DFT results

BeZn2Si3As6 (space group C2), (100) surface by DFT-r2SCAN → surface energy 0.87 J/m2
(010)-oriented Ta2O5 surface (space group Pmmn) by DFT-r2SCAN → surface energy 0.82 J/m2
(20-1)-oriented Bi2Si2O7 surface (space group C2/m) by DFT-r2SCAN → surface energy 0.71 J/m2
Ru7IrO16 (space group Immm), (100) surface by DFT-r2SCAN → surface energy 1.35 J/m2
(130)-oriented Y8SnTa3O21 surface (space group C2) by DFT-r2SCAN (remark: may be polar) → surface energy 1.21 J/m2
(0001)-oriented Ti2TaZnC2 surface (space group P6_3/mmc) by DFT-r2SCAN → surface energy 1.71 J/m2
Ca8Ti7TcO24 (space group P-1), (101) surface by DFT-r2SCAN → surface energy 1.30 J/m2
(111)-oriented CaSnTe2 surface (space group P4/nmm) by r²SCAN+rVV10 → surface energy 0.41 J/m2